DFT results

[PBE] Al₄P₂AsSb (P1), neutral P monovacancy (site 2 of 2), 32 atoms per supercell: net spin moment of the cell = 0.971 μB, largest spin moment on one atom = 0.074 μB
[PBEsol] Na₄AgCl₅ (C2/m), substitutional Se impurity at the Cl site (site 3 of 3), 1-in-15 replacement: net spin moment of the cell = 1 μB, largest spin moment on one atom = 0.348 μB
[PBE+D3(BJ)] α-Si3N4 (P31c), S substituting for N (site 4 of 4), 1 in 16 (remark: doubtful: the moment doesn't fit the electron count, so bands are partly filled on this k-mesh): net spin moment of the cell = 0.889 μB, largest spin moment on one atom = 0.195 μB
[PBE] InAl2N3 (P3m1), neutral Al vacancy (site 3 of 4), 36-atom cell (remark: doubtful: the moment doesn't fit the electron count, so bands are partly filled on this k-mesh): net spin moment of the cell = 1.922 μB, largest spin moment on one atom = 0.383 μB
[PBE] Ge₉Si (Cm), neutral Ge monovacancy (site 6 of 9), 30 atoms per supercell (remark: doubtful): net spin moment of the cell = 0.216 μB, largest spin moment on one atom = 0.012 μB
[PBE+D3(BJ)] InAl₃N₄ (P3m1), neutral N monovacancy (site 1 of 4), 32 atoms per supercell (remark: doubtful): net spin moment of the cell = 0.190 μB, largest spin moment on one atom = 0.032 μB
[r2SCAN] InGa₃Al₂P₆ (P3m1), substitutional Si impurity at the Ga site (site 2 of 3), with 16.7% silicon (remark: doubtful): net spin moment of the cell = 0.116 μB, largest spin moment on one atom = 0.018 μB
[LDA] CdZnO₂ (Cm), neutral Zn monovacancy, +3% biaxial epitaxial strain on (101̄0) (ordered-phase indexing), 36-atom simulation cell (remark: doubtful: the moment doesn't fit the electron count, so bands are partly filled on this k-mesh): net spin moment of the cell = 1.811 μB, largest spin moment on one atom = 0.281 μB